Calculated properties

Q: What does HSE06 give for a (110) slab of CaScO₄B [Pnma] (terminated by half a layer of O, with O beneath, from the bulk band edges)?
A: The electron affinity (EA) is 0.1 eV.

Q: What does HSE06 give for the (110) surface of ScZrMoO6 [P42nm] (ending in O over 2 O, from the bulk band edges)?
A: The electron affinity (EA) is 4.4 eV.

Q: What does r2SCAN give for the (001) surface of Cu2In2O5 [Pna21] (ending in O over In, from the bulk band edges)?
A: The electron affinity (EA) is 4.4 eV.

Q: What does r2SCAN+rVV10 give for a (100) slab of NbBr₄ [C2/m] (Br-terminated, with Br and 2 Br beneath, from the bulk band edges)?
A: The electron affinity (EA) is 5.2 eV.

Task: estimate the r2SCAN result for the (20-1) surface of Pd2P2O7 [C2/c] (ending in O over O, half a plane of Pd, P and O, from the bulk band edges).
Answer: electron affinity (EA) 5.9 eV

Q: What does r2SCAN+U give for a (111) slab of MoKCs₂F₆ [Fm3̄m] (terminated by half a layer of K, with Cs beneath, from the bulk band edges)?
A: The electron affinity (EA) is -1.1 eV.

Task: estimate the r2SCAN result for a (111) slab of ZnMg₅O₆ [C2/m] (Mg₂O₂-terminated, with MgZnO₂ beneath, from the bulk band edges).
Answer: electron affinity (EA) 0.8 eV

Task: estimate the HSE06 result for the (21-30) surface of wurtzite CdS [P63mc] (ending in CdS over CdS, from the bulk band edges).
Answer: electron affinity (EA) 4.5 eV
When CdS (P63mc) is measured, the electron affinity is 4.5 eV (n-type).